{"compound": "1T-HfS2", "space_group": "P-3m1", "system": "+3% shear strain between [1-100] and [11-20]", "method": "r2SCAN+D3(BJ)", "avg. NN distance rNN [angstrom]": 2.527, "distance from sulfur to the closest atom in its first coordination shell [angstrom]": 2.527, "maximum distance from S to its first-shell neighbors [angstrom]": 2.554}
{"compound": "Rb2TiCl6 (rubidium titanium chloride)", "space_group": "P-3m1, trigonal", "system": "on the lattice of Cs2TiCl6", "method": "r²SCAN", "avg. NN distance rNN [angstrom]": 2.622, "average distance from the Rb site to its 12 nearest neighbors [angstrom]": 3.665}